{"formula": "bare C54-phase TiSi2(001)", "case": "C atom (bonded to O and 2 C) of intact adsorbed acetylacetone (enol), coverage 0.64 per nm²", "xc": "r2SCAN ΔSCF on r2SCAN+rVV10 geometries", "remark": "not checked against measurements; the thin slab distorts; the surface is metastable, as it has a lower form", "core-level C 1s binding-energy shift (relative to C bonded to O and 2 C in gaseous Hacac, 1.25, 1.43 and 1.50 Å from its heavy neighbours, after adding the adsorbate-free surface's work function) [eV]": -2.89, "initial-state part of the C 1s shift (relative to C bonded to O and 2 C in gaseous Hacac, 1.25, 1.43 and 1.50 Å from its heavy neighbours, after adding the adsorbate-free surface's work function) [eV]": -0.25, "final-state (screening) part of the C 1s shift (relative to C bonded to O and 2 C in gaseous Hacac, 1.25, 1.43 and 1.50 Å from its heavy neighbours, after adding the adsorbate-free surface's work function) [eV]": -2.64}
{"formula": "amorphous HfO2 with 6.7 OH per nm², carrying the product of O-H* + Ru(EtCp)2 → O-Ru(EtCp)* + EtCpH", "case": "reaction Ru(EtCp)* + H2 → RuH(EtCp)* + H* (with that H on an atom that held the fragment), 1.19 nm² cell, gas at 10 Pa", "xc": "transition-state theory on optB88-vdW//r2SCAN+rVV10", "remark": "not checked against measurements; one patch of a glass that a learned potential made; the adsorbed molecule has a nearly broken bond; the reference surface relaxed to a lower form; with estimated vibrations", "log10 of the first-order rate constant for reaction of the adsorbed species, in s⁻¹, at 250 °C": 6.0}
{"formula": "low-density amorphous InGaZnO4 (5.53 g/cm³)", "case": "O atom (bonded to 2 In, 1 Ga and 1 Zn at 1.86 to 2.32 Å), defect-free, quenched sample 7", "xc": "LAK on r2SCAN geometries", "remark": "such values missed their lab check; a learned potential made the glass", "¹⁷O NMR quadrupolar coupling parameter C_Q [MHz]": 4.20}
{"formula": "polar orthorhombic (Pca21) ZrO2 with Ca on 3.12% of the cation sites and compensating vacancies on 1.56% of the O sites", "case": "(001) film at -3% biaxial strain, one quasi-random Zr31CaO63 cell, lowest unconstrained path found for polarization reversal in 32 formula units", "xc": "LDA", "remark": "not checked against measurements; the path passes a structure below both polar states", "polarisation switching barrier [meV per formula unit]": 24.5}
{"formula": "Si3N4", "sg": "P6_3/m, no. 176", "case": "β-Si3N4-type structure, in biaxial tension in (10-10), equal strains in the plane, free along its normal", "xc": "PBEsol", "mean in-plane Cauchy stress at a biaxial strain of 0.8% [GPa]": 3.68, "mean in-plane Cauchy stress at a biaxial strain of 2% [GPa]": 8.91, "mean in-plane Cauchy stress at a biaxial strain of 4% [GPa]": 16.8, "mean in-plane Cauchy stress at a biaxial strain of 6% [GPa]": 23.8, "mean in-plane Cauchy stress at a biaxial strain of 8% [GPa]": 29.8, "mean in-plane Cauchy stress at a biaxial strain of 10% [GPa]": 34.8}
{"formula": "an intermediate of the gas-phase ligand exchange Al(CH3CH(CH3)O)(CH3)2 + BH3 → AlH(CH3CH(CH3)O)(CH3) + BH2CH3", "case": "singlet, with both the old and the new bonds", "xc": "PW6B95-D3(BJ)//ωB97X-D3(BJ)", "remark": "not checked against measurements", "enthalpy at 298 K with respect to the infinitely separated reactants [kJ/mol]": -134.7}
{"formula": "sinoite (Si2N2O)", "case": "vacancy on the silicon sublattice, net spin 1 μB at charge -1 and 0 μB at charge -2, in a metastable form at charge -1", "xc": "r2SCAN", "remark": "one charge is never the lowest (negative U)", "mass-weighted displacement ΔQ between charge states -1 and -2 [amu^½ Å]": 1.36, "largest single-atom relaxation between charge states -1 and -2 [Å]": 0.11}
{"formula": "Sb in place of one Si atom in the top plane of the Ru/Si-terminated CsCl-type RuSi(110) surface", "case": "Sb relaxes off the site", "xc": "rev-vdW-DF2", "remark": "this method missed its lab check on pure metals", "energy change on replacing one silicon atom with antimony drawn from gaseous SbH3 less 3/2 H2, the removed atom going to solid silicon [eV]": -1.78, "E_segr from a like site at 4.2 Å depth to this site (negative if exothermic) [eV]": -2.80}
{"formula": "nitrided SiO2/4H-SiC(11-20)", "case": "N atom (bonded to 3 Si at 1.73 to 1.89 Å; 1.9 Å from the defect's centre; 0.9 Å into the 4H-SiC from the interface) at a Si dangling bond (backed by two C and one N) (charge -1; 0.4 Å into the 4H-SiC from the interface) in a stack", "xc": "HSE06", "remark": "one small model of the interface", "ground-state intrinsic atomic orbital (IAO) charge on the nitrogen atom [e]": -1.06}
{"formula": "H_fcc/Ru(0001) at θ_H = 1", "case": "surface Ru atom (bonded to 2 H and 9 Ru, and to Hf of the adsorbate; level with the adsorbate-free surface's top heavy atom; one of 2 alike) beside intact adsorbed Hf(NMe2)4, coverage 0.99 per nm²", "xc": "r2SCAN ΔSCF on r2SCAN+rVV10 geometries", "remark": "its lab check passed, but had no case like this; partly dissociated, with a bond stretched by over 18%; a bond of the surface opens", "Ru 3d5/2 binding energy (referenced to the Fermi level, calibrated to one measured line) [eV]": 279.69, "Ru 3d5/2 core-level shift with respect to the substrate line [eV]": -0.30, "Ru 3d5/2 initial-state shift vs. the substrate line [eV]": -0.29, "Ru 3d5/2 core-level shift from the substrate line (final-state part only) [eV]": -0.01}
{"formula": "amorphous In-Ga-Zn oxide (In:Ga:Zn = 5:1:6)", "case": "O atom (bonded to 1 In, 1 Ga and 1 Zn; 2.50 Å from the defect) at an O vacancy holding one H (charge -1; as H on metal; the missing O was bonded to 1 In, 1 Ga and 1 Zn; nearest metals Ga at 1.6 Å, In at 2.2 Å, Zn at 2.9 Å, In at 3.3 Å and In at 3.5 Å)", "xc": "r2SCAN", "remark": "such values missed their lab check; a learned potential made the glass; it may ionize in a larger cell; metals trap two of the electrons, and in HSE06 such forms are almost never as stable as charge +1", "¹⁷O NMR quadrupolar coupling parameter C_Q [MHz]": 4.96, "asymmetry ηQ of the quadrupole coupling tensor": 0.07}
{"formula": "decomposition of chemisorbed or physisorbed CH2NH to surface-bound CHNH and H on Ni/Si-terminated NiSi(111)", "xc": "RPBE//rev-vdW-DF2", "activation barrier relative to the adsorbed reactant [eV]": 0.85, "transition-state energy relative to the gas-phase reactant [eV]": -0.84}
{"formula": "Ni2Si", "sg": "Pnma", "xc": "RPBE on rescaled r2SCAN geometries", "remark": "not checked against measurements", "bulk Sharvin conductance per unit area in the [001] direction at 300 K [×10¹⁵ S/m²]": 0.589}
{"formula": "SiHCl3 adsorbed on the Co/Si-terminated CoSi2(110) surface", "xc": "rev-vdW-DF2", "remark": "this method missed its lab check; some starts fell apart, so it may be short-lived", "surface binding energy of the adsorbate, Eb (negative if bound) [eV]": -0.43, "ΔE_form with HCl, SiH4 and H2 gases as the energy reference [eV]": -2.85}
{"formula": "(10-10)-oriented AlN whose outermost Al atoms each carry one NH2 and whose outermost N atoms each carry one H", "case": "Si atom (in C3H9Si; bonded to 3 C, and to N of the surface) of the adsorbed product of the step N-H* + SiMe3(NMe2) → N-SiMe3* + HNMe2, coverage 1.08 per nm²", "xc": "r2SCAN on r2SCAN+rVV10 geometries", "remark": "the product may have lower forms", "ground-state partial charge on Si from Bader analysis [e]": 2.87, "Bader charge on Si in the core-hole state, including the charge of the hole [e]": 2.15, "change in adsorbate Bader electron population from the ground state to the core-hole state (overestimates electron transfer)": 0.32}
{"formula": "oxygen vacancy (V_O) in amorphous gallium zinc oxide with Ga:Zn = 1:2", "case": "mean over samples, Fermi level at the conduction band minimum, against ½O2", "xc": "r2SCAN", "remark": "a learned potential made the glass; not checked against measurements", "min. E_f over sites (charge state +2) [eV]": 2.80, "min. E_f over sites (charge state 0) [eV]": 2.96}